Compound; System; Method; Remark; Result
AlCpI2 adsorbed on Al/Ir-terminated IrAl(110); -; detailed balance with unit sticking on r²SCAN+rVV10//rev-vdW-DF2; "the same calculation in rev-vdW-DF2 missed its lab check on binding energies; some starts fell apart, so it may be short-lived"; "base-10 logarithm of the desorption rate constant in s⁻¹ at 200 °C -23.5; base-10 logarithm of the desorption rate constant in s⁻¹ at 300 °C -15.9; base-10 logarithm of the desorption rate constant in s⁻¹ at 400 °C -10.6"
elementary step Si2Cl6* → SiCl2SiCl3* + Cl* on the Ni-terminated (100) surface of δ-Ni2Si (axes b < a < c); -; harmonic transition-state theory on RPBE//rev-vdW-DF2; the saddle is mainly another motion than the bond's breaking; common logarithm of the reaction probability per molecule striking the surface from the gas at 300 °C -11.9
amorphous indium-gallium oxide (1:2 In:Ga); "In atom (bonded to 6 O; 2.66 Å from the defect) at interstitial H (charge -1; as a hydroxyl; nearest metals In at 2.6 Å, In at 2.7 Å, Ga at 2.9 Å, Ga at 3.0 Å and Ga at 3.2 Å)"; r2SCAN meta-GGA; "not checked against measurements; a learned potential made the glass; metals trap two of the electrons, and in HSE06 such forms are almost never as stable as charge +1; includes a lasting rearrangement of the glass; without the cell's charged background, about 0.2 eV higher per unit of positive charge; with the core hole its sign may differ"; "initial-state In 1s core-level binding energy shift relative to the In average in the defect-free film 0.38 eV; In 1s binding energy shift in the initial-state approximation, relative to the same atom without the defect -0.14 eV"
Ni(PF3)4 adsorbed on the Si-precovered (13.0 nm⁻²), Ni/Si-terminated (111) surface of NiSi; 1.54 nm² cell; optB88-vdW//rev-vdW-DF2; "the same calculation in rev-vdW-DF2 missed its lab check on clean surfaces; the search may have missed a lower arrangement of the layer"; "Ead (negative = bound) -0.77 eV; change in E_ads with respect to the pristine surface (positive = less strongly bound) -0.04 eV"
gas-phase dissociation RhCp(CO)(NMe3) → Rh(CO)(NMe3) + Cp; -; PBE0-D3(BJ)//ωB97X-D3(BJ); not checked against measurements; bond strength (BDE, 0 K) 2.96 eV
V_N near the SiO2/GaN interface on the polar faces of GaN; 1.3 Å into the GaN from interface 1, the Ga face, (0001), of GaN against SiO2, at a site bonded to 4 Ga; HSE06 hybrid DFT; "one site in one model; a metastable level; the defect moves or rebonds away from this site; includes a wider rearrangement of the stack; not converged with the cell's size; this method missed its lab check"; "vertical trap level above EV of GaN, charge state +3 → +2 3.11 eV; reorganisation energy released in charge state +2 after vertical charge transition from +3 1.07 eV; vertical trap level above EV of GaN, charge state +2 → +3 0.63 eV; reorganisation energy released in charge state +3 after vertical charge transition from +2 1.41 eV; mass-weighted structural difference between the equilibrium geometries in charge states +3 and +2 5.3 amu^½ Å"
non-crystalline InGaZnO4 with 6.9 surface OH groups per square nanometer; reaction O-H* + MoO2Cl2 → O-MoOCl2(OH)*, 1.16 nm² cell, gas at 10 Pa; transition-state theory on optB88-vdW//r²SCAN+rVV10; "r2SCAN+rVV10 missed its lab check on sticking probabilities; a lower path may exist; one patch of a glass that a learned potential made; the adsorbed molecule has a nearly broken bond; the product can fall back, so it assumes a further step that takes 1 s; the slab has a lower form; with estimated vibrations"; "log10 of the net turnover frequency in s⁻¹ at 150 °C, neglecting competing reactions -2.0; log10 of the net turnover frequency in s⁻¹ at 250 °C, neglecting competing reactions -1.2; log10 of the net turnover frequency in s⁻¹ at 350 °C, neglecting competing reactions -1.7; log10 of the net turnover frequency in s⁻¹ at 450 °C, neglecting competing reactions -3.3"
an isolated pair of neutral Ti and Tc atoms; lowest electronic state found, relative to the separate atoms; scalar-relativistic MP2; not checked against measurements; "interatomic potential energy U(r) at r = 0.35 Å 4373.9 eV; interatomic potential energy U(r) at r = 0.4 Å 3037.6 eV; interatomic potential energy U(r) at r = 0.45 Å 2183.3 eV; interatomic potential energy U(r) at r = 0.5 Å 1604.9 eV; interatomic potential energy U(r) at r = 0.6 Å 913.1 eV; interatomic potential energy U(r) at r = 0.8 Å 293.5 eV"